First-principles data

With r2SCAN+rVV10, we obtain for Na2InAlS4 (space group I-4) an energy of formation of -1.23 eV per atom.

With r2SCAN+rVV10, we obtain for Cd3P2 (space group P4_2/nmc) an energy of formation of -0.09 eV per atom.

Calculations on KLi6IrO6 (space group R-3m) with r²SCAN yield an energy of formation of -1.76 eV per atom.

With GGA-PBE, we obtain for Co2Be7Si2 (space group P3m1) an energy of formation of -0.22 eV per atom.

Calculations on Ca2CuFeO3Se (space group P4/nmm) with r²SCAN yield an energy of formation of -2.07 eV per atom.

With r2SCAN+rVV10, we obtain for KYS2 (space group R-3m) an energy of formation of -2.21 eV per atom.

With GGA-PBEsol, we obtain for low-temperature LaIr2Si2 an energy of formation of -1.07 eV per atom.

With r²SCAN, we obtain for NaNbO3 (space group Im-3) an energy of formation of -2.73 eV per atom. As measured, NaNbO3 (rhombic, Pbcm) has a formation enthalpy of -1325 kJ/mol, or -2.747 eV/atom (298 K).

Calculations on zincblende CdSe (space group F-43m) with r²SCAN yield an energy of formation of -0.77 eV per atom. When CdSe (P63mc) is measured, the formation enthalpy is -32.6 kcal/mol (300 K).

Calculations on TaGeAs (space group I4mm) with r²SCAN yield an energy of formation of -0.21 eV per atom.

With r²SCAN, we obtain for ZrCo6Ga6 (space group Immm) an energy of formation of -0.29 eV per atom.

Calculations on Fe4Co3Ni (space group R-3m) with r²SCAN yield an energy of formation of -0.15 eV per atom.

Calculations on Al3BO6 (space group P-1) with r2SCAN+U yield an energy of formation of -3.13 eV per atom.

With r²SCAN, we obtain for Sc6FeTe2 (space group P-62m) an energy of formation of -0.65 eV per atom.

Calculations on EuHCl (space group P4/nmm) with r²SCAN yield an energy of formation of -1.78 eV per atom.

Calculations on CsRb3Br6 (space group I4mm) with r2SCAN+rVV10 yield an energy of formation of -1.59 eV per atom.